PET-OMAD-S (machine-learned potential) predicts that rhombohedral ordered Hg0.4Zn0.6S0.8Se0.2 in R3m, #160 (remark: without LO-TO splitting) has a highest zone-center phonon of 331 cm-1.
MACE-MPA-0 (machine-learned potential) predicts that rhombohedral PbHg6Se7 in R3m, #160 (remark: without LO-TO splitting) has a highest zone-center phonon of 153 cm-1.